Calculated properties

Formula, Space group, System, Method, Remark, Result
a-GaZnO (Ga:Zn = 1:2), -, "Zn atom (bonded to 4 O; 2.44 Å from the defect) at interstitial H (charge -1; as a hydroxyl; nearest metals Ga at 2.3 Å, Zn at 2.4 Å, Zn at 2.6 Å, Zn at 2.7 Å and Zn at 3.0 Å)", HSE06 on r2SCAN geometries, "such values missed their lab check; a learned potential made the glass; metals trap two of the electrons, and in HSE06 such forms are almost never as stable as charge +1; includes a lasting rearrangement of the glass", quadrupole coupling C_Q of ⁶⁷Zn -24.9 MHz
aqueous [Mn(C2H5NO2)(OH)(H2O)4]²⁺ ion, -, "octahedral, quintet, ligand bound by 1 carboxyl O, protonated at amine N; ligand, in any protonation state: glycinate", B3LYP-D4/C-PCM with no outer waters, -, bond length from Mn to the ligand's carboxyl O 1.943 Å; bond length from Mn to hydroxide 1.802 Å; shortest bond length from Mn to water 2.088 Å; longest bond length from Mn to water 2.173 Å
amorphous SiO2 surface model (OH coverage = 4.1 nm⁻²), -, "band of the rock of CH3 bonded to N (the 2nd highest in wavenumber of 3 such; one mode per cell) at the reacting site before the step O-H* + (O)2Hf(C5H5)(NMe2)* → (O)3Hf(C5H5)* + HNMe2 (earlier: HfCp(NMe2)3 binds at O-H and loses NMe2 as HNMe2, then the grafted group loses NMe2 as HNMe2 to another O-H), 1.5 nm² surface cell", PBEsol, "such values missed their lab check in r2SCAN+rVV10; one small patch, and a learned potential made the glass", harmonic wavenumber 1099 cm-1
encounter complex for gas-phase conversion of Al(C2H5)Cl2 and Zn(C2H5)2 into Al(C2H5)2Cl and Zn(C2H5)Cl by ligand exchange, -, in the singlet electronic state, ωB97X-D3(BJ), -, entropy at 298 K and 1 bar relative to the separated reactants -182.8 J/(mol K); Al-C distance (additional bond between the two reactants) 2.55 Å; Al-C Mayer bond order (additional bond between the two reactants) 0.22; Al-H distance (additional bond between the two reactants) 2.03 Å; Al-H Mayer bond order (additional bond between the two reactants) 0.13; total Hirshfeld charge on the first reactant's atoms -0.08 e
the reaction AlClF* → AlCl* + F* on Al/Ru-terminated RuAl(110), -, -, RPBE//rev-vdW-DF2, -, activation barrier from the adsorbed reactant 0.60 eV
HCHO* dissociation to CH2* + O* over ε-TaN(10-11) with N termination, -, -, optB88-vdW//rev-vdW-DF2, not checked against measurements, reaction energy (each species adsorbed separately) -1.46 eV
HfO2-on-silicon system with (001) substrate orientation, -, O atom (bonded to 4 Hf at 2.05 to 2.30 Å; 2.5 Å from the defect's centre; 3.4 Å into the amorphous HfO2 from the interface) at an O vacancy (charge +2; 2.7 Å into the amorphous HfO2 from the interface) in a stack, HSE06 ΔSCF, atoms' shifts narrowly missed their lab check; one small model of the interface; includes a wider rearrangement of the stack; atoms move off their sites, core-level O 1s binding-energy shift (relative to the same atom without the defect) 0.76 eV
T-phase (P42/nmc) ZrO2 (112) film with 8 layers of metal ions and vacuum on both sides, -, "hkl for a 3.6 × 3.6 × 5.2 Å cell, 1 O_ads (peroxo) per 37 Å² cell per side", r2SCAN on r2SCAN+rVV10 geometries, not checked against measurements; the bare film is only metastable, "energy change from the bare film (per O added as a peroxide, taking up O2, negative if favorable) -0.370 eV"
bixbyite In2O3, -, "As_{O} center, total magnetic moment 1 μB for q = +4 and 0 μB for q = +3", r²SCAN, it has rearranged away from the named sites; one charge is never the lowest (negative U); this method missed its lab check, transition level above valence band (+4/+3) 0.76 eV; transition level below conduction band (+4/+3) 0.91 eV
a-InZnO (In:Zn = 5:1), -, "O atom (bonded to 4 In; 3.25 Å from the defect) at interstitial H (charge +1; as a hydroxyl; nearest metals In at 2.6 Å, In at 2.7 Å, In at 2.8 Å, In at 2.9 Å and In at 3.0 Å)", LAK on r2SCAN geometries, such values missed their lab check; a learned potential made the glass, quadrupole coupling C_Q of ¹⁷O -3.00 MHz
the reaction N2O* → NO* + N* on Ir(111) precovered with 7.8 Cl per nm², -, 1.03 nm² cell, r2SCAN+rVV10//rev-vdW-DF2, the same calculation in rev-vdW-DF2 missed its lab check on clean surfaces' barriers; the search may have missed a lower arrangement of the layer; an earlier saddle may be higher, activation barrier from the adsorbed reactant 1.08 eV; energy of the transition state relative to the gas-phase reactant 0.85 eV
clean (110)-oriented InP surface, -, "Cl atom (bonded to P and In of the surface) of reacted ClF3 (split into Cl (on In and P), 2 × F (on In) and F (on P)), coverage 0.68 × 10¹⁴ cm⁻²", PBEsol ΔSCF on r2SCAN+rVV10 geometries, "its lab check passed, but had no case like this; other products may be lower", "core-level Cl 2p3/2 binding energy (from the vacuum level of the adsorbate-free surface, calibrated to one measured line) 204.81 eV"
amorphous Na2Si2O5, -, "reaction Na-O + H2 → Na-H + H-O of one molecule with one Na-O bond, at one 2.24 Å bond picked as typical, with the attacked Na bonded to 5 O, and the leaving O to 1 Si and 3 Na at angles of 86°, 116° and 120° to the bond", rev-vdW-DF2 on r2SCAN+rVV10 geometries, not checked against measurements; a learned potential made the glass; other bonds change too; the search is unsure in glasses with a metal; includes a lasting rearrangement of the glass, energy of the molecule beside the bond before it reacts (relative to the free gas and the empty glass) 0.77 eV
a-Si:H with 10 at.% H (H12Si108 model), -, "reaction Si-H + NH3 → Si-NH2 + H2 of one molecule with one Si-H bond, single Si–H bond (1.5 Å) chosen for a low TS energy, attacked Si with neighbours H at 1.50, Si at 2.32, Si at 2.36, Si at 2.37 Å, leaving H with 1 Si neighbours", r2SCAN+rVV10, "barely checked against measurements; a learned potential made the glass; some cells of the glass have a lower form; probably about 0.2 eV too low, to judge by coupled cluster on molecules; the highest of 2 saddles", transition-state energy (relative to the free gas and the empty glass) 0.68 eV
the reaction CCO* → C2* + O* on Mo(321) precovered with 18.9 O per nm², -, 1.11 nm² cell, optB88-vdW//rev-vdW-DF2, "not checked against measurements; the surface itself rearranges; the layer rearranges into a lower form than its reference; an adsorbed state may be short-lived; the layer rearranges into a higher form than its reference, and a lower one may exist; the layer has a lower arrangement that the search missed; may include a further rebuilding of the surface", reaction energy (each species adsorbed separately) 0.83 eV
monoclinic HfO2, P21/c, "Ca on Hf's site next to N on O's site, charge -2, spin 1/2, on the O site with 4 Hf at a mean 2.20 Å, about C1 symmetry, nucleus: O with 3 Hf at 2.04 to 2.17 Å, 2.77 Å from the atom with the most spin", PBEsol on HSE06 geometries, -, isotropic ¹⁷O hyperfine coupling a -7.29 MHz; axial ¹⁷O hyperfine coupling b (A∥ = a + 2b) -7.10 MHz; quadrupole coupling eQVzz/h of ¹⁷O -0.55 MHz; net spin on the atom (in its Voronoi cell) 0.045 electrons
"substitutionally Re-doped HfS2 (P-3m1, 11.1% of Hf sites, 1.7×10²¹ cm⁻³)", -, "periodically doped bulk layered solid, neutral dopants, cell held at the pristine r2SCAN+rVV10 size and shape, no spin-orbit interaction", HSE06 on r2SCAN+rVV10 geometries, not checked against measurements, mean energy of the lowest majority-spin Re d level in the valence band (above the valence band edge) -0.470 eV; bottom of the lowest majority-spin Re d level in the valence band (above the valence band edge) -0.570 eV; top of the lowest majority-spin Re d level in the valence band (above the valence band edge) -0.380 eV; filling of the lowest majority-spin Re d level in the valence band 100 %; share on Re of the lowest majority-spin Re d level in the valence band 43 %
B interstitial defect near the interface between SiO2 and the underlying Si3N4, -, "1.1 Å into the amorphous Si3N4 from interface 2, bonded to 1 N + 2 O at charge +3, bonded to 1 N + 1 O + 1 Si at charge -1", HSE06, one site in one model; includes a wider rearrangement of the stack; its rebonding leaves an atom further out short of a bond; the defect moves or rebonds away from this site; this method missed its lab check, effective correlation energy U (charge +2) -1.25 eV; effective correlation energy U (charge +1) 2.29 eV
NiSi, Pnma, "added Si atom, having taken the site of one Ni, which it pushed off", PBEsol + defect scattering theory, "not checked against measurements; less reliable, as a host atom has left its site", residual resistivity in the dilute limit (averaged over directions) 28.1 μΩ cm per at.%
Al_In + F near the interface of amorphous HfO2 on amorphous In2O3, -, distance from interface 1 into the amorphous In2O3: 6.7 Å, r²SCAN, one site in one model; includes a wider rearrangement of the stack; not checked against measurements, binding energy (positive if bound) relative to interstitial F 5.8 Å into the amorphous In2O3 (Fermi level at the VBM of amorphous In2O3) 1.60 eV; binding energy (positive if bound) relative to interstitial F 5.8 Å into the amorphous In2O3 (Fermi level at mid-gap of amorphous In2O3) 0.48 eV; binding energy (positive if bound) relative to interstitial F 5.8 Å into the amorphous In2O3 (Fermi level at the CBM of amorphous In2O3) -0.14 eV
shorted metal-ferroelectric-metal structure of Pca2_1 Hf0.5Zr0.5O2(001) with W(110) as top and bottom electrodes, -, "8 cation planes thick, ordered alloy, bcc W strained to fit the film, abrupt single-domain model, polarization counted from cubic fluorite, with Mo in place of all the outermost cations and 1 O added for each outermost cation at its top interface, at the top electrode", TASK on r2SCAN+rVV10 geometries, the same calculation in r2SCAN+rVV10 missed its lab check; sensitive to spin; includes any change in the interface's bonding, change in the electron barrier on polarization switching (pointing away from the electrode minus toward it) -0.02 eV
reaction AlI2* → AlI* + I* on Al-terminated D023-ZrAl3(110), -, -, harmonic transition-state theory on optB88-vdW//rev-vdW-DF2, the same calculation in rev-vdW-DF2 missed its lab check on barriers, "log10 of the forward rate constant in s⁻¹ (200 °C) 10.7; log10 of the forward rate constant in s⁻¹ (300 °C) 11.0; log10 of the forward rate constant in s⁻¹ (400 °C) 11.2; log10 of the backward rate constant in s⁻¹ (300 °C, per site at unit coverages) 11.6"
gaseous GeFI3, -, name: fluorotriiodogermane, binary-encounter-Bethe (BEB) theory on G0W0 levels//ωB97X-D3(BJ), not checked against measurements, electron energy at the peak of the ionization cross section 59 eV
bare (100)-oriented silicon surface with asymmetric dimers in a primitive (2×2) pattern, -, "surface Si atom (bonded to 3 Si, and to Si of the adsorbate; 0.3 Å below the adsorbate-free surface's top heavy atom; one of 3 alike) beside the adsorbed product of the step SiCl3* → SiCl2* + Cl* (earlier: Si2Cl6 dissociates at its bond to SiCl3; SiCl3 = trichlorosilyl), coverage 0.85 × 10¹⁴ cm⁻²", r2SCAN on r2SCAN+rVV10 geometries, the product may have lower forms, "Bader charge of Si (ground state) 0.14 e; Bader charge of Si (with the core hole, counting its charge) -1.40 e; range of the initial-state Si 2p3/2 shifts over the like atoms (highest less lowest) 0.15 eV"